DFT results

At the DFT (PBE) level, monoclinic Ga3InN4 [Cm, No. 8] ((100)-plane biaxial strain: +0.5%) shows a hole eff. mass (directional harmonic avg.) of 0.289 m_0, an E(ε) − E(0) of 0.644 meV per atom and an average in-plane stress (tensile positive) of 1.652 GPa.

At the DFT (PBEsol) level, monoclinic ZnMgSe2 [Cm, No. 8] shows a volume of 24.3 Å³/atom.

According to PET-MAD-S 1.6 (machine-learned potential), a sheet of Hg6Si2O7 (-2.4% uniaxial strain along a shortest lattice vector) has an E(ε) − E(0) of 1.029 meV per atom and a 2D uniaxial stress σ (positive in tension) of -0.389 N/m.

According to DFT (PBEsol), orthorhombic AlGaAs2 [Pmc21, No. 26] has an a-axis length of 4.005 Å, a unit-cell parameter b of 6.920 Å, a c-axis length of 6.583 Å, a crystallographic density D_x of 4.488 g/cm³, a nearest-neighbor distance averaged over all atoms of 2.451 Å and a shortest interatomic distance involving Ga of 2.449 Å.

According to GW (G₀W₀@PBE), Mg3ZnO4 [P3m1] has a calculated minimum vertical band gap of 3.864 eV.

According to GFN1-xTB (tight binding), orthorhombic In6P5As [C222, No. 21] (remark: without LO-TO splitting) has a highest Γ-point phonon frequency of 343 cm⁻¹.

At the DFT-LDA level, monoclinic ScAuI4 [C2/m, No. 12] (remark: doubtful: it includes the strain energy of another functional's geometry) shows a formation energy per atom of -1.09 eV per atom.

According to GFN1-xTB (tight binding), trigonal Sn5SiGe6 [P3m1, No. 156] ((11-20)-plane biaxial strain: +1%) has a volume of 27.8 Å³/atom.

At the MACE-MPA-0 (machine-learned potential) level, InAlPAs [Pmm2] (on the lattice of InGaPAs) shows a lowest ω_opt(Γ) (< 0 if imaginary) of 86.31 cm⁻¹.

According to DFT (PBEsol), orthorhombic NbRuHfN3 [Imm2, No. 44] (at 16 GPa) has an a-axis length of 3.094 Å, a unit-cell parameter b of 4.107 Å, a c-axis length of 10.07 Å, a crystallographic density D_x of 10.76 g/cm³, a nearest-neighbor distance averaged over all atoms of 2.065 Å and a ⟨d⟩ from the Ru site to its 6 NNs of 2.308 Å.

According to revTPSS, trigonal Al3Pt2 [P-3m1, No. 164] has a near-Fermi-level density of states (DOS, window half-width ≈ 0.2 eV) of 0.177 states/eV per atom.

At the MACE-MPA-0 (machine-learned potential) level, tetragonal Mo2LaLiO8 [I-4, No. 82] (at 2 GPa) shows a volume of 13.6 Å³/atom.

According to MACE-MPA-0 (machine-learned potential), NaLiLa2Hf4O12 [P1] has an arithmetic mean of the Voigt and Reuss shear moduli of 82.88 GPa, a modulus of elasticity (Hill average) of 208.9 GPa, a Poisson's ratio (Hill) of 0.260, a speed of sound (longitudinal, polycrystalline) of 5.804 km/s, a polycrystalline shear wave velocity of 3.304 km/s and a θ_D from elastic constants of 461.8 K.

According to r2SCAN+D3(BJ), monoclinic In6TeSe2S3 [Cm, No. 8] (-2.4% uniaxial strain parallel to [100]) (remark: doubtful: it includes the strain energy of another functional's geometry) has an E(ε) − E(0) of 2.495 meV per atom.

According to rev-vdW-DF2, monoclinic AlBN2 [Pm, No. 6] ((001)-plane biaxial strain: +2.4%, cell clamped out of plane) has a calculated energy gap of 1.80 eV.

At the PBE+U level, orthorhombic CrLiAsO4 [Pnma, No. 62] shows a maximum local spin moment of 3.730 μ_B.